DFT results

Q: What does rev-vdW-DF2 give for pseudomorphic Mo/V(100) (remark: the same calculation in r2SCAN+rVV10 missed its lab check on wetting)?
A: The energy per atom to add monolayer 1 from the unstrained bulk metal (negative if it wets) is 0.21 eV, the energy per atom to add monolayer 2 from the unstrained bulk metal is 0.17 eV, the energy per atom to add monolayer 3 from the unstrained bulk metal is 0.22 eV, the change in surface energy from the first monolayer, against the bulk metal is 0.39 J/m², the binding energy per atom of the first monolayer against free atoms (positive if bound) is 6.55 eV and the energy per atom to bury the first monolayer under the substrate's top layer is -0.18 eV.

Q: What does RPBE give for pseudomorphic Fe on Co(0001) (remark: the same calculation in r2SCAN+rVV10 missed its lab check on wetting)?
A: The energy per atom to add monolayer 1 from the unstrained bulk metal (negative if it wets) is 0.20 eV, the energy per atom to add monolayer 2 from the unstrained bulk metal is 0.07 eV, the energy per atom to add monolayer 3 from the unstrained bulk metal is 0.12 eV, the change in surface energy from the first monolayer, against the bulk metal is 0.57 J/m², the binding energy per atom of the first monolayer against free atoms (positive if bound) is 4.07 eV and the energy per atom to bury the first monolayer under the substrate's top layer is -0.07 eV.

Task: estimate the rev-vdW-DF2 result for pseudomorphic W/Ir(110) (remark: the same calculation in r2SCAN+rVV10 missed its lab check on wetting).
Answer: energy per atom to add monolayer 1 from the unstrained bulk metal (negative if it wets) -0.11 eV, energy per atom to add monolayer 2 from the unstrained bulk metal 0.48 eV, energy per atom to add monolayer 3 from the unstrained bulk metal 0.26 eV, change in surface energy from the first monolayer, against the bulk metal -0.17 J/m², binding energy per atom of the first monolayer against free atoms (positive if bound) 8.84 eV and energy per atom to bury the first monolayer under the substrate's top layer -0.71 eV

Task: estimate the rev-vdW-DF2 result for pseudomorphic Zn/V(110) (remark: the same calculation in r2SCAN+rVV10 missed its lab check on wetting).
Answer: energy per atom to add monolayer 1 from the unstrained bulk metal (negative if it wets) -0.61 eV, energy per atom to add monolayer 2 from the unstrained bulk metal -0.10 eV, energy per atom to add monolayer 3 from the unstrained bulk metal 0.01 eV, change in surface energy from the first monolayer, against the bulk metal -1.57 J/m² and binding energy per atom of the first monolayer against free atoms (positive if bound) 1.72 eV

Q: What does DFT (PBEsol) give for pseudomorphic Ni on bare θ-TaN(0001), ending in Ta (remark: the same calculation in r2SCAN+rVV10 missed its lab check on wetting)?
A: The energy per atom to add monolayer 1 from the unstrained bulk metal (negative if it wets) is -0.47 eV, the energy per atom to add monolayer 2 from the unstrained bulk metal is 0.78 eV, the energy per atom to add monolayer 3 from the unstrained bulk metal is 0.49 eV, the change in surface energy from the first monolayer, against the bulk metal is -1.01 J/m² and the binding energy per atom of the first monolayer against free atoms (positive if bound) is 5.93 eV.

Q: What does r2SCAN+rVV10 give for pseudomorphic Ni/V(110) (remark: this method missed its lab check on wetting; the program warned about an electronic state; the slab's magnetism may be an artefact)?
A: The energy per atom to add monolayer 1 from the unstrained bulk metal (negative if it wets) is -0.38 eV, the change in surface energy from the first monolayer, against the bulk metal is -0.98 J/m² and the binding energy per atom of the first monolayer against free atoms (positive if bound) is 5.23 eV.

Q: What does rev-vdW-DF2 give for pseudomorphic Al/Ag(110) (remark: the same calculation in r2SCAN+rVV10 missed its lab check on wetting)?
A: The energy per atom to add monolayer 1 from the unstrained bulk metal (negative if it wets) is -0.18 eV, the energy per atom to add monolayer 2 from the unstrained bulk metal is 0.02 eV, the energy per atom to add monolayer 3 from the unstrained bulk metal is -0.10 eV, the change in surface energy from the first monolayer, against the bulk metal is -0.25 J/m², the binding energy per atom of the first monolayer against free atoms (positive if bound) is 3.53 eV and the energy per atom to bury the first monolayer under the substrate's top layer is -0.03 eV.

Task: estimate the RPBE result for pseudomorphic Ag/Pt(110) (remark: the same calculation in r2SCAN+rVV10 missed its lab check on wetting).
Answer: energy per atom to add monolayer 1 from the unstrained bulk metal (negative if it wets) -0.55 eV, energy per atom to add monolayer 2 from the unstrained bulk metal 0.01 eV, energy per atom to add monolayer 3 from the unstrained bulk metal -0.02 eV, change in surface energy from the first monolayer, against the bulk metal -0.78 J/m², binding energy per atom of the first monolayer against free atoms (positive if bound) 2.56 eV and energy per atom to bury the first monolayer under the substrate's top layer 0.71 eV

Task: estimate the r2SCAN+rVV10 result for pseudomorphic Ni on graphene (remark: this method missed its lab check on wetting).
Answer: energy per atom to add monolayer 1 from the unstrained bulk metal (negative if it wets) 1.38 eV, energy per atom to add monolayer 2 from the unstrained bulk metal 0.05 eV, energy per atom to add monolayer 3 from the unstrained bulk metal -0.01 eV, change in surface energy from the first monolayer, against the bulk metal 4.22 J/m² and binding energy per atom of the first monolayer against free atoms (positive if bound) 3.47 eV

Task: estimate the RPBE result for pseudomorphic W/Nb(100) (remark: the same calculation in r2SCAN+rVV10 missed its lab check on wetting).
Answer: energy per atom to add monolayer 1 from the unstrained bulk metal (negative if it wets) 0.84 eV, energy per atom to add monolayer 2 from the unstrained bulk metal 0.11 eV, energy per atom to add monolayer 3 from the unstrained bulk metal 0.20 eV, change in surface energy from the first monolayer, against the bulk metal 1.22 J/m², binding energy per atom of the first monolayer against free atoms (positive if bound) 6.81 eV and energy per atom to bury the first monolayer under the substrate's top layer -0.82 eV

Task: estimate the r2SCAN+rVV10 result for pseudomorphic Zn/Mg(0001) (remark: this method missed its lab check on wetting).
Answer: energy per atom to add monolayer 1 from the unstrained bulk metal (negative if it wets) 0.45 eV, energy per atom to add monolayer 2 from the unstrained bulk metal 0.19 eV, energy per atom to add monolayer 3 from the unstrained bulk metal 0.15 eV, change in surface energy from the first monolayer, against the bulk metal 0.83 J/m², binding energy per atom of the first monolayer against free atoms (positive if bound) 1.23 eV and energy per atom to bury the first monolayer under the substrate's top layer -0.32 eV

Q: What does rev-vdW-DF2 give for pseudomorphic Nb on bare TiN(111), ending in Ti (remark: the same calculation in r2SCAN+rVV10 missed its lab check on wetting; the slab's magnetism may be an artefact)?
A: The energy per atom to add monolayer 1 from the unstrained bulk metal (negative if it wets) is 0.17 eV, the energy per atom to add monolayer 2 from the unstrained bulk metal is 0.04 eV, the energy per atom to add monolayer 3 from the unstrained bulk metal is 0.08 eV and the change in surface energy from the first monolayer, against the bulk metal is 0.36 J/m².

Task: estimate the RPBE result for pseudomorphic Rh on Pd(110) (remark: the same calculation in r2SCAN+rVV10 missed its lab check on wetting; the program warned about an electronic state; the slab's magnetism may be an artefact).
Answer: energy per atom to add monolayer 1 from the unstrained bulk metal (negative if it wets) 0.61 eV, energy per atom to add monolayer 3 from the unstrained bulk metal 0.06 eV, change in surface energy from the first monolayer, against the bulk metal 0.87 J/m² and binding energy per atom of the first monolayer against free atoms (positive if bound) 4.38 eV

Q: What does rev-vdW-DF2 give for pseudomorphic Au on bare ZrN(100) (remark: the same calculation in r2SCAN+rVV10 missed its lab check on wetting)?
A: The energy per atom to add monolayer 1 from the unstrained bulk metal (negative if it wets) is 0.26 eV, the energy per atom to add monolayer 2 from the unstrained bulk metal is 0.30 eV, the energy per atom to add monolayer 3 from the unstrained bulk metal is -0.03 eV, the change in surface energy from the first monolayer, against the bulk metal is 0.40 J/m² and the binding energy per atom of the first monolayer against free atoms (positive if bound) is 3.11 eV.

Task: estimate the RPBE result for pseudomorphic Ta/Pt(111) (remark: the same calculation in r2SCAN+rVV10 missed its lab check on wetting).
Answer: energy per atom to add monolayer 1 from the unstrained bulk metal (negative if it wets) 0.04 eV, energy per atom to add monolayer 2 from the unstrained bulk metal -0.04 eV, energy per atom to add monolayer 3 from the unstrained bulk metal 0.23 eV, change in surface energy from the first monolayer, against the bulk metal 0.09 J/m², binding energy per atom of the first monolayer against free atoms (positive if bound) 7.44 eV and energy per atom to bury the first monolayer under the substrate's top layer -1.46 eV

Task: estimate the DFT (PBEsol) result for pseudomorphic Re/Pd(111) (remark: the same calculation in r2SCAN+rVV10 missed its lab check on wetting).
Answer: energy per atom to add monolayer 1 from the unstrained bulk metal (negative if it wets) 0.72 eV, energy per atom to add monolayer 2 from the unstrained bulk metal -0.33 eV, energy per atom to add monolayer 3 from the unstrained bulk metal 0.07 eV, change in surface energy from the first monolayer, against the bulk metal 1.78 J/m², binding energy per atom of the first monolayer against free atoms (positive if bound) 8.07 eV and energy per atom to bury the first monolayer under the substrate's top layer -0.80 eV

Task: estimate the RPBE result for pseudomorphic Ni on Rh(100) (remark: the same calculation in r2SCAN+rVV10 missed its lab check on wetting).
Answer: energy per atom to add monolayer 1 from the unstrained bulk metal (negative if it wets) -0.03 eV, energy per atom to add monolayer 2 from the unstrained bulk metal 0.10 eV, energy per atom to add monolayer 3 from the unstrained bulk metal 0.07 eV, change in surface energy from the first monolayer, against the bulk metal -0.07 J/m², binding energy per atom of the first monolayer against free atoms (positive if bound) 4.17 eV and energy per atom to bury the first monolayer under the substrate's top layer 0.15 eV

Q: What does r2SCAN+rVV10 give for pseudomorphic Ag on Ir(100) (remark: this method missed its lab check on wetting)?
A: The energy per atom to add monolayer 1 from the unstrained bulk metal (negative if it wets) is -0.54 eV, the energy per atom to add monolayer 2 from the unstrained bulk metal is -0.02 eV, the energy per atom to add monolayer 3 from the unstrained bulk metal is 0.03 eV, the change in surface energy from the first monolayer, against the bulk metal is -1.18 J/m², the binding energy per atom of the first monolayer against free atoms (positive if bound) is 3.71 eV and the energy per atom to bury the first monolayer under the substrate's top layer is 1.64 eV.

Q: What does r2SCAN+rVV10 give for pseudomorphic Nb on bare MgO(100) (remark: this method missed its lab check on wetting)?
A: The energy per atom to add monolayer 1 from the unstrained bulk metal (negative if it wets) is 2.11 eV, the energy per atom to add monolayer 2 from the unstrained bulk metal is -0.04 eV, the energy per atom to add monolayer 3 from the unstrained bulk metal is 0.29 eV, the change in surface energy from the first monolayer, against the bulk metal is 3.85 J/m² and the binding energy per atom of the first monolayer against free atoms (positive if bound) is 4.65 eV.

Q: What does r2SCAN+rVV10 give for a pseudomorphic V film on fcc Co(110) (remark: this method missed its lab check on wetting)?
A: The energy per atom to add monolayer 1 from the unstrained bulk metal (negative if it wets) is 0.16 eV, the energy per atom to add monolayer 2 from the unstrained bulk metal is 0.15 eV, the energy per atom to add monolayer 3 from the unstrained bulk metal is 0.15 eV, the change in surface energy from the first monolayer, against the bulk metal is 0.30 J/m², the binding energy per atom of the first monolayer against free atoms (positive if bound) is 4.75 eV and the energy per atom to bury the first monolayer under the substrate's top layer is 0.04 eV.

Q: What does DFT (PBEsol) give for a pseudomorphic Ru film on fcc Co(100) (remark: the same calculation in r2SCAN+rVV10 missed its lab check on wetting)?
A: The energy per atom to add monolayer 1 from the unstrained bulk metal (negative if it wets) is 0.49 eV, the energy per atom to add monolayer 2 from the unstrained bulk metal is 0.65 eV, the energy per atom to add monolayer 3 from the unstrained bulk metal is 0.50 eV, the change in surface energy from the first monolayer, against the bulk metal is 1.29 J/m², the binding energy per atom of the first monolayer against free atoms (positive if bound) is 7.28 eV and the energy per atom to bury the first monolayer under the substrate's top layer is 0.19 eV.

Task: estimate the rev-vdW-DF2 result for pseudomorphic V/Au(111) (remark: the same calculation in r2SCAN+rVV10 missed its lab check on wetting).
Answer: energy per atom to add monolayer 1 from the unstrained bulk metal (negative if it wets) 1.23 eV, energy per atom to add monolayer 2 from the unstrained bulk metal -0.34 eV, energy per atom to add monolayer 3 from the unstrained bulk metal 0.26 eV, change in surface energy from the first monolayer, against the bulk metal 2.66 J/m² and energy per atom to bury the first monolayer under the substrate's top layer -0.91 eV

Task: estimate the r2SCAN+rVV10 result for pseudomorphic Cu on Ni(110) (remark: this method missed its lab check on wetting; the program warned about an electronic state).
Answer: energy per atom to add monolayer 1 from the unstrained bulk metal (negative if it wets) -0.22 eV, energy per atom to add monolayer 2 from the unstrained bulk metal -0.04 eV, change in surface energy from the first monolayer, against the bulk metal -0.42 J/m², binding energy per atom of the first monolayer against free atoms (positive if bound) 4.36 eV and energy per atom to bury the first monolayer under the substrate's top layer 0.37 eV

Q: What does r2SCAN+rVV10 give for pseudomorphic Al on Ta(100) (remark: this method missed its lab check on wetting)?
A: The energy per atom to add monolayer 1 from the unstrained bulk metal (negative if it wets) is -1.34 eV, the energy per atom to add monolayer 2 from the unstrained bulk metal is 0.25 eV, the energy per atom to add monolayer 3 from the unstrained bulk metal is -0.16 eV, the change in surface energy from the first monolayer, against the bulk metal is -1.98 J/m², the binding energy per atom of the first monolayer against free atoms (positive if bound) is 5.08 eV and the energy per atom to bury the first monolayer under the substrate's top layer is 1.51 eV.